DFT-PBE predicts that SiAl7 (P4/mmm) has an electronic density of states near the Fermi level (within about 0.4 eV) of 0.407 states/eV per atom.
DFT-PBE gives In2CO (P3m1) an E_form of -0.1 eV per atom.
PET-OMat-S (machine-learned potential) predicts that Ta4C3P (Pm-3m) has an E_form of -0.3 eV per atom.
PBEsol+D3(BJ) gives Na6AsPS8 (P-4) a theoretical max. energy gap near E_F of 1.721 eV and a theoretical occupied-unoccupied gap of 1.721 eV.
PBE0 predicts that the Vac_In^0 defect (site 1 of 2) in AlGaIn2N4 (P3m1) (32-atom host supercell) has a theoretical max. energy gap near E_F of 1.775 eV, a theoretical occupied-unoccupied gap of 1.775 eV, a M_tot per cell of 3 μB and a maximum spin magnetic moment on a single atom of 0.668 μB.
DFT (LDA) gives WAg4O4 (I4/mmm) a V/N of 13 Å³ per atom.
DFT-PBEsol predicts that B2NP (11-20) (R3m) (8.6 Å thick) (remark: doubtful: the gap is so narrow that the bands may be crossed or inverted) has a theoretical band-gap energy of 0.1 eV.
HSE06@PBE gives PbCdSTe (11-20) (R3m) (4.2 Å thick) a theoretical band-gap energy of 2.4 eV.
r2SCAN+D3(BJ) predicts that MoWSe4 (P-6m2) has a compression modulus of 53 GPa.
revPBE gives the (11-20) surface of thallium arsenic selenide (Tl3AsSe3) (R3m) (4.9 Å thick) a theoretical direct band gap of 1.823 eV. Experiment gives bulk Tl3AsSe3 (R3m) a band gap of 1.3 eV.
DFT-PBE gives L10 ZnPt (1 1 0) (18.3 Å thick) an electronic density of states near the Fermi level (within about 0.2 eV) of 0.276 states/eV per atom.
DFT-r2SCAN gives SnCuAg2 (0 1 0) (P2_1/m) (9.1 Å thick) (remark: doubtful: it includes the strain energy of another functional's geometry) a surface energy γ of 0.7 J/m2.
MACE-MPA-0+D3(BJ) (machine-learned potential) predicts that Nb substituting for Mo (next to 6 S) in MoSSe (P-6m2) (1 in 8) has a substitution energy of -0.4 eV.
DFT-r2SCAN predicts that NaO4I (C2/c) has a unit-cell parameter a of 7.496 Å, a lattice parameter b of 11.77 Å and a c-axis lattice parameter of 5.300 Å.
DFT-PBEsol predicts that the P_O defect in TlRbO (P4/nmm) (1 out of 8) has a maximum spin magnetic moment on a single atom of 0.193 μB.
RPBE gives Ru3NiSi8 (Pm-3m) (remark: doubtful) an electronic density of states near the Fermi level (within about 0.4 eV) of 0.500 states/eV per atom.